When the 99Ru Mössbauer spectrum of Y12Ru6Bi (space group Im-3) is calculated with r2SCAN, the isomer shift against Ru metal (Ru) is 0.13 mm/s, the quadrupole coupling (Ru) is 0.95 mm/s, the field gradient Vzz (Ru) is 12.2 ×10²¹ V/m² and the field gradient's asymmetry (Ru) is 0.51.
We ran r2SCAN on the 99Ru Mössbauer spectrum of MgRuB4 (space group Pbam) and found that its isomer shift against Ru metal (Ru) is -0.18 mm/s, its quadrupole coupling (Ru) is -0.09 mm/s, its field gradient Vzz (Ru) is -1.20 ×10²¹ V/m² and its field gradient's asymmetry (Ru) is 0.54.
When Ru-99 Mossbauer data on CrCo₂Ru (space group P4/mmm) is calculated with r2SCAN, the isomer shift against Ru metal (Ru) is 0.04 mm/s, the quadrupole coupling (Ru) is -0.41 mm/s, the field gradient Vzz (Ru) is -5.26 ×10²¹ V/m² and the field gradient's asymmetry (Ru) is 0.00.
We ran r2SCAN on the 99Ru Mössbauer spectrum of Cr2RuRh (space group Cm) and found that its isomer shift against Ru metal (Ru) is 0.03 mm/s, its quadrupole coupling (Ru) is -0.06 mm/s, its field gradient Vzz (Ru) is -0.72 ×10²¹ V/m² and its field gradient's asymmetry (Ru) is 0.48.
When Ru-99 Mossbauer data on Sr₂RuO₅ (space group Pnma) is calculated with r2SCAN, the isomer shift against Ru metal (Ru) is 0.33 mm/s, the quadrupole coupling (Ru) is 0.78 mm/s, the field gradient Vzz (Ru) is 10.1 ×10²¹ V/m² and the field gradient's asymmetry (Ru) is 0.88.
When Ru-99 Mossbauer data on ScFeRu₂C (space group P4/mmm) is calculated with r2SCAN, the isomer shift against Ru metal (Ru) is -0.28 mm/s, the quadrupole coupling (Ru) is -0.44 mm/s, the field gradient Vzz (Ru) is -5.68 ×10²¹ V/m² and the field gradient's asymmetry (Ru) is 0.34.
When Ru-99 Mossbauer data on Zr₃RuCu₂ (space group P-3m1) is calculated with r2SCAN, the isomer shift against Ru metal (Ru) is 0.26 mm/s, the quadrupole coupling (Ru) is -0.12 mm/s, the field gradient Vzz (Ru) is -1.51 ×10²¹ V/m² and the field gradient's asymmetry (Ru) is 0.00.
When Ru-99 Mossbauer data on ScZrRuZn (space group F-43m) is calculated with r2SCAN, the isomer shift against Ru metal (Ru) is 0.14 mm/s and the quadrupole coupling (Ru) is 0.00 mm/s.